DFT results

DFT (PBEsol) run on Zr2MoAu [P4/mmm] finished: V/N = 19 Å³/atom
M08-SO run on Ba3SrNb2O9 [P-3m1] finished: calculated band-gap energy = 7.4 eV